DFT results

According to r2SCAN meta-GGA, Y₂InSn [P2₁/m, No. 11] has a R(450 nm) of 42 %, a R(550 nm) of 42 %, a R(633 nm) of 42 % and a R(650 nm) of 41 %.

At the r2SCAN meta-GGA level, BaSr₂LaIr [P4/mmm, No. 123] shows a ρλ product along the least favorable axis of 36.7 ×10⁻¹⁶ Ω m².

At the r2SCAN meta-GGA level, Zr6AuBi [Pm-3] shows a ħω_p (intraband, unscreened) of 3.15 eV, a lowest plasmon energy ħω_pl of 16.08 eV, a plasmonic quality factor −ε_1/ε_2 at 633 nm of 0.76, a fraction of incident sunlight absorbed by an opaque specimen of 34 %, a T_vis of a 10 nm film of 25 % and a mean imaginary dielectric constant ε₂ due to interband transitions at wavelengths of 800 to 2500 nm of 59.

At the r2SCAN meta-GGA level, Sc₄GeAsSe₂ [P2/m, No. 10] shows a scandium 3d density of states at the Fermi energy per eV per scandium atom of 0.42, a germanium 4s density of states at the Fermi energy per eV per germanium atom of 0.001, a germanium 4p density of states at the Fermi energy per eV per germanium atom of 0.075, an arsenic 4s density of states at the Fermi energy per eV per arsenic atom of 0.002, an arsenic 4p density of states at the Fermi energy per eV per arsenic atom of 0.049 and a selenium 4p density of states at the Fermi energy per eV per selenium atom of 0.046.

At the r2SCAN meta-GGA level, La₂EuRhPt₂Pb₃ [Amm2, No. 38] shows a 5d-projected electron count per La site in the occupied bands of 2.1, an occupied La 5d band centre relative to E_F of -2.56 eV, a 4f-projected electron count per La site in the occupied bands of 0.2, an occupied La 4f band centre relative to E_F of -1.90 eV, a 5d-projected electron count per Eu site in the occupied bands of 1.7 and an occupied Eu 5d band centre relative to E_F of -2.93 eV.

According to r²SCAN+rVV10, C₁₃H₁₄CoN₂O₈S₂ [P1̄, No. 2] has a 2p-projected electron count per C site in the occupied bands of 2.7, a barycentre of the filled part of the C 2p band referenced to the valence band edge E_v of -5.65 eV, a 2p-projected electron count per O site in the occupied bands of 4.9, a barycentre of the filled part of the O 2p band referenced to the valence band edge E_v of -4.68 eV, a 3p-projected electron count per S site in the occupied bands of 1.4 and a barycentre of the filled part of the S 3p band referenced to the valence band edge E_v of -7.85 eV.

At the r²SCAN+rVV10 level, Sc5GeBi4 [I4/m] shows a Bi quadrupolar coupling constant C_Q (absolute value) of 58.0 MHz and a highest-frequency Bi NQR line of 9.66 MHz.

According to r²SCAN+rVV10, SbCl3F2 [I-4] has a ⟨V_Bader⟩(Sb) of 10.8 Å³, a ⟨V_Bader⟩(Cl) of 32.5 Å³ and a ⟨V_Bader⟩(F) of 15.2 Å³.

According to r2SCAN meta-GGA, Ca₃PtIn₃Sn₂ [P6̄2m, No. 189] has a V_zz(Ca) of 0.81 ×10²¹ V/m², an electric field gradient asymmetry η at the calcium nucleus of 0.31, a Ca quadrupolar coupling constant C_Q (absolute value) of 0.796 MHz, a highest-frequency Ca NQR line of 0.169 MHz, a V_zz(In) of -9.90 ×10²¹ V/m² and an electric field gradient asymmetry η at the indium nucleus of 0.21.

According to r²SCAN+U, SrLaMnO₄ [I4mm, No. 107] has a J_s of 0.49 T and a spin polarization ratio at the Fermi level of 100 %.

At the r²SCAN+rVV10 shifted to the HSE06 gap level, Na₂AgPaBr₈ [P2/m, No. 10] shows a n(0) of 1.91, an electronic contribution to the dielectric constant of 3.66, a real part of the complex refractive index at 589 nm of 2.04, a Δn(λ → ∞) of 0.101, an optical anisotropy Δn (589 nm) of 0.232 and a lowest photon energy with direct absorption coefficient α_dir ≥ 1 μm⁻¹ of 2.31 eV.

At the r²SCAN+rVV10 level, C₁₀H₁₂N₂O₂ [P1̄, No. 2] shows an electron effective mass m* of 6.60 mₑ.

According to r2SCAN meta-GGA, AgIrTeO₆ [P3̄1c, No. 163] has an average QTAIM charge of Ag of 0.93 e, an average QTAIM charge of Ir of 2.00 e, an average QTAIM charge of Te of 3.24 e and an average QTAIM charge of O of -1.03 e.

According to r²SCAN+rVV10, C₁₁H₁₅N₃O₃ [P2₁, No. 4] has an E_form of -0.17 eV atom⁻¹.

At the r2SCAN meta-GGA level, Fe₂CoAl₂B₂ [Cmmm, No. 65] (remark: metallic, and in good metals electrons carry most of the heat) shows a ratio of bulk to shear moduli (K/G) of 1.45, a compressional wave velocity of 7.97 km s⁻¹, a transverse acoustic velocity of 4.78 km s⁻¹, an average sound velocity of 5.29 km s⁻¹, a θ_D of 734 K and a minimum phonon thermal conductivity of 2.1 W/(m K).

According to r²SCAN+rVV10 shifted to the HSE06 gap, RbPbRhCl6 [P312] has a n(0) of 1.86, an electronic contribution to the dielectric constant of 3.46, a real part of the complex refractive index at 589 nm of 1.92, a Δn(λ → ∞) of 0.061, an optical anisotropy Δn (589 nm) of 0.070 and an Abbe number V_d of 20.